First-principles data

compound & space group & case & functional & remark & result \\
\hline
Al(N(CH3)2)3 adsorbed on Al/Sc-terminated Al3Sc(111) & - & - & detailed balance with unit sticking on rev-vdW-DF2 & this method missed its lab check on binding energies & log10(k_des/s⁻¹) at 200 °C -2.4; log10(k_des/s⁻¹) at 300 °C 1.2; log10(k_des/s⁻¹) at 400 °C 3.8 \\
copper & Fm-3m, no. 225 & decohesion at a (111) layer of silicon atoms substituting for copper, Γ_Si = 4.52 nm⁻² (1 per 4 primitive 2D cells), cell charge q = 0, cleaved between atomic planes spaced by 2.06 Å & r²SCAN+rVV10 on r²SCAN geometries & the same calculation in r2SCAN missed its lab check & change in relaxed work of separation per Si atom (bulk-to-surface segregation energy, negative if embrittling) -0.49 eV; relative change in relaxed cleavage energy compared with the pristine crystal -9.6 % \\
the reaction SiCl4* → SiCl3* + Cl* on Co(0001) & - & - & rev-vdW-DF2 & not checked against measurements & surface reaction energy ΔE, each adsorbate in its own cell -1.76 eV \\
ruthenium & P63/mmc, no. 194 & decohesion at a (0001) layer of copper atoms substituting for ruthenium, Γ_Cu = 3.95 nm⁻² (1 per 4 primitive 2D cells), cell charge q = 0, cleaved between atomic planes spaced by 2.13 Å & r²SCAN+rVV10 on r²SCAN geometries & not checked against measurements & energy per unit cross-sectional area to cleave into two relaxed surfaces 5.89 J m-2 \\